{"formula": "[Fe(NO3)(H2O)5]+ (solvent: water)", "case": "octahedral, quintet, ligand bound by 1 O; ligand, in any protonation state: nitrate", "xc": "ωB97M-V/SMD//B3LYP-D4 with no outer waters", "Wiberg bond order of the Fe–O bond to the ligand": 0.16, "smallest WBI between Fe and a coordinated water molecule": 0.15, "largest Fe–water Wiberg bond order": 0.17}
{"formula": "solution reaction HCl + Si(OH)3(N(SiH3)2) → SiCl(OH)3 + SiH3(NHSiH3) (solvent: water)", "case": "1 molar in pure water, molecules treated as undissociated, explicit solvent omitted", "xc": "ωB97M-V/C-PCM//B3LYP-D4", "remark": "checked against only a few measurements", "ΔG at 25 °C [kJ/mol]": -26.8}
{"formula": "third intermediate in the aqueous cleavage of the Si-N bond of Si(NH2)F2-N(SiH3)2 (a cluster model of silicon nitride) by H3PO4", "case": "3 further explicit waters, etchant at 1 mol/L, associative path; at this point: adduct", "xc": "B3LYP-D4/C-PCM", "Si-N bond distance (bond to the leaving group) [Å]": 1.800}
{"formula": "4H-SiC", "sg": "P63mc", "case": "Ta migration by the interstitial mechanism, path: the lowest for long-range travel within one plane, charge 0", "xc": "HSE06 hybrid DFT", "remark": "a rival form or path lies close; the supercell may bias an open shell's anisotropy; not checked against measurements", "slope of migration energy vs. tensile biaxial strain in the (001) plane [meV/%]": -111, "lower limit over orientations of the slope of hopping barrier versus tensile strain, uniaxial loading along [100] [meV/%]": -81, "largest (most positive) strain coefficient of the migration energy among orientations, under uniaxial tension along [100] [meV/%]": -18}
{"formula": "single gas-phase pair of neutral Cu and Ta atoms", "case": "lowest electronic state found, unrestricted calculation", "xc": "scalar-relativistic r2SCAN", "2M_S at R = 1.4 Å": 4, "2M_S at R = 1.5 Å": 4, "2M_S at R = 1.6 Å": 4, "2M_S at R = 1.8 Å": 4, "2M_S at R = 2 Å": 4, "2M_S at R = 2.2 Å": 4}
{"formula": "Al-doped rutile TiO2 with 1 Al replacing Ti and 1 interstitial H per 8 formula units", "case": "(110) film commensurately strained to a SnO2 substrate, minimum-energy configuration among those examined, P1, ideal rutile axes ordered a ≤ b", "xc": "r2SCAN+rVV10", "remark": "not checked against measurements", "a-axis lattice constant [Å]": 4.548, "b-axis lattice constant [Å]": 4.608, "c [Å]": 3.201, "unit-cell volume per formula unit (V/Z) [Å^3]": 33.48, "maximum deviation of the cell angles from 90° [°]": 3.5}
{"formula": "reaction N2* → 2 N* on Ru/Si-terminated CsCl-type RuSi(110)", "xc": "RPBE//rev-vdW-DF2", "remark": "not checked against measurements", "ΔEr (each adsorbed species calculated separately) [eV]": 1.00}
{"formula": "amorphous InGaZnO4", "case": "In atom (bonded to 6 O at 2.12 to 2.21 Å), non-defective cell, melt-quench realization 8", "xc": "HSE06 on r2SCAN geometries", "remark": "such values missed their lab check, which had only other elements; a learned potential made the glass", "indium-115 quadrupolar coupling C_Q [MHz]": 134}
{"formula": "gaseous ReOF3", "case": "name: trifluorooxorhenium", "xc": "ωB97M-V//ωB97X-D3(BJ)", "remark": "not checked against measurements", "IE_v [eV]": 10.52, "IE_ad [eV]": 9.75, "VEA [eV]": 2.12, "adiabatic electron affinity Eea [eV]": 3.03}
{"formula": "gaseous InH2(SH)", "xc": "PBE0-D3(BJ)", "In-H bond distance, center to ligand [Å]": 1.712, "In-S bond distance, center to ligand [Å]": 2.391, "q_IAO of the central In [e]": 0.62, "QTAIM atomic charge q(In) at the central atom [e]": 1.15}
{"formula": "gas-phase reaction SrBr2 → SrBr + Br", "xc": "r2SCAN-D4//PBE0-D3(BJ)", "remark": "not checked against measurements", "bond strength as the dissociation enthalpy at T = 298 K [kJ/mol]": 421.8}
{"formula": "gaseous PtHCl(CO)2", "xc": "ωB97X-D3(BJ)", "molecular dipole moment [D]": 4.23}
{"formula": "CuAl2", "sg": "I4/mcm", "case": "free-standing 3.11 nm thick (110) film, 29 atomic layers, both faces Al-terminated and cut 1.35 Å above the next Al layer", "xc": "r2SCAN meta-GGA", "relaxed interlayer distance between layers 1 and 2 from the top [Å]": 1.244, "relaxed interlayer distance between layers 2 and 3 from the top [Å]": 0.898, "relaxed interlayer distance between layers 3 and 4 from the top [Å]": 0.704}
{"formula": "bare Ir(111) slab", "case": "surface Ir atom (bonded to H and 9 Ir; level with the adsorbate-free surface's top heavy atom; one of 3 alike) beside the adsorbed product of the step Ru(EtCp)2 → C14H17Ru* + H* (Ru(EtCp)2 dissociates at a C-H bond of an ethyl's CH3), 0.98 nm⁻² coverage", "xc": "r2SCAN ΔSCF on r2SCAN+rVV10 geometries", "remark": "its lab check passed, but had no case like this; the product may have lower forms", "Ir 4f7/2 XPS peak position on a Fermi-referenced binding-energy scale calibrated with one measured line [eV]": 60.30, "ΔBE(Ir 4f7/2) vs. the substrate peak [eV]": -0.50, "ΔBE_initial(Ir 4f7/2) vs. substrate peak [eV]": -0.51, "final-state (screening) contribution to the Ir 4f7/2 binding energy shift from the substrate line [eV]": 0.01}
{"formula": "OH-terminated amorphous Al2O3 (7.2 OH nm⁻²)", "case": "bis(ethylcyclopentadienyl)ruthenium adsorbed on a full inhibitor layer of acetylacetone (enol) (bound by Hacac + OH* → C5H7O2* + H2O; 3.6 per nm²), less one molecule per cell,, 1.11 nm² supercell", "xc": "transition-state theory on r2SCAN+rVV10", "remark": "not checked against measurements; one patch of a glass that a learned potential made; the slab has a lower form; with estimated vibrations", "Ea(molecular desorption, 250 °C) in the Arrhenius rate law [eV]": 0.64, "log10 of the frequency factor for molecular desorption in s⁻¹ at 250 °C": 18.2, "lg(k_des/s⁻¹), molecular desorption, T = 150 °C": 10.5, "lg(k_des/s⁻¹), molecular desorption, T = 250 °C": 12.0, "lg(k_des/s⁻¹), molecular desorption, T = 350 °C": 13.0}
{"formula": "bond scission of adsorbed NHN that gives NH* and N* on rhodium (211)", "xc": "r2SCAN+rVV10//rev-vdW-DF2", "remark": "the same calculation in rev-vdW-DF2 missed its lab check; the slab's lower magnetic state isn't used", "activation energy from the adsorbed reactant [eV]": 0.52}